Calculated properties

| Compound | Symmetry | Theory | Remark | Result |
|---|---|---|---|---|
| monoclinic argentic fluoride | No. 14 | HSE06 | - | density of states within about 0.2 eV of the Fermi energy 0.395 states/eV per atom |
| triclinic cobalt(II) orthovanadate | No. 2 | CHGNet 0.3.0 (machine-learned potential) | - | minimum optical phonon frequency ω_min at the Γ point (imaginary modes negative) 47.57 cm⁻¹ |
| tetragonal NaAgZnSnS4 | No. 82 | PBEsol | doubtful | directionally averaged hole effective mass (harmonic mean) 0.473 m0 |
| hexagonal Ca3BPO3 | No. 194 | r2SCAN+D4 | - | static dielectric constant κ 13 |